clean W(110) compared with amorphous SiO2 with an OH density of 4.1 nm⁻², initial uptake of (cyclopentadienyl)tris(dimethylamido)hafnium after the inhibitor trichloro(propyl)silane (100 Pa; a full layer wherever it stays), 10 Pa precursor partial pressure; transition-state theory on r2SCAN+rVV10 (no better than guessing on published processes) (remark: this method missed its lab check on sticking probabilities; first steps on ideal surfaces, not a film's selectivity; one patch of a glass that a learned potential made; the slab has a lower form; this approach missed its lab check on selectivity; uptake on W(110) is rough); log10 uptake rate on W(110) minus log10 uptake rate on SiO2 at 150 °C: -4.5; log10 uptake rate on W(110) minus log10 uptake rate on SiO2 at 250 °C: -5.7